Compound  Symmetry  Method  a-axis lattice constant [angstrom]  Length of lattice vector c [angstrom]  D_calc [g/cm^3]  Average distance from each atom to its closest neighbor [angstrom]
Ca2SnBiO6  R3  DFT (r2SCAN)  5.744  14.66  5.992  2.145